Computed values

* CaO2H2(0001)/SrF2(111) heterojunction: r2SCAN+rVV10 with HSE06 band edges valence offset (film less substrate) 2.43 eV, conduction offset (film less substrate) -0.501 eV
* Ti2NbC3 (Pnma, orthorhombic): r2SCAN net magnetic moment 0.00 μB per atom
* Sn2GeN4 (Fd-3m, cubic): an estimate of the branch point (r2SCAN) height of the branch point above the valence-band top 1.50 eV
* tetragonal ZrO2(001)/c-BN(100) heterojunction, fit 2: r2SCAN+rVV10 with HSE06 band edges valence offset (film less substrate) -2.18 eV, conduction offset (film less substrate) -2.28 eV